Simulation summary

We ran harmonic transition-state theory on optB88-vdW//rev-vdW-DF2 on the formation of cyclo[C(CHCH3)CHCHCHCH]* and OH* from adsorbed ethylcyclopentadienyl and O* on Ru(10-11) (remark: the same calculation in rev-vdW-DF2 missed its lab check on barriers) and found that its log10 of the forward rate constant in site⁻¹ s⁻¹ at 200 °C and unit coverages is 1.0, its log10 of the forward rate constant in site⁻¹ s⁻¹ at 300 °C and unit coverages is 3.1, its log10 of the forward rate constant in site⁻¹ s⁻¹ at 400 °C and unit coverages is 4.7 and its log₁₀(k_−1/s⁻¹), reverse step, per site with θ = 1 for each reacting adsorbate, T = 300 °C is 2.8.
When the elementary step HCOOH* + * → HCOO* + H* on Mo(110) is calculated with harmonic transition-state theory on r2SCAN+rVV10//rev-vdW-DF2 (remark: the same calculation in rev-vdW-DF2 missed its lab check on barriers), the log10 k_fwd (s⁻¹) at 200 °C is 8.3, the log10 k_fwd (s⁻¹) at 300 °C is 9.1, the log10 k_fwd (s⁻¹) at 400 °C is 9.8, the log₁₀(k_−1/s⁻¹), reverse step, per site with θ = 1 for each reacting adsorbate, T = 300 °C is -2.6 and the log10 of the reactive sticking probability at 300 °C is 0.0.